r²SCAN+rVV10 with HSE06 band edges run on vertical phosphorene/CdI₂ heterostructure of monolayers (remark: this method failed a lab check: barrier for holes) finished: VBM of CdI₂ relative to phosphorene = -1.277 eV